DFT results

| compound | space group | system | theory | computed band gap E<sub>g</sub> [eV] |
|---|---|---|---|---|
| Rb<sub>2</sub>InAsBr<sub>6</sub> | R-3 | - | hybrid DFT (HSE06) | 1.11 |
| SrPtSb | P6<sub>3</sub>/mmc | - | hybrid DFT (HSE06) | 0.00 |
| PbSi<sub>4</sub>O<sub>9</sub> | C2 | - | DFT (PBEsol) | 3.49 |
| Mn3Se4 | P63/m | spins ferromagnetic | DFT (PBEsol) | 0.00 |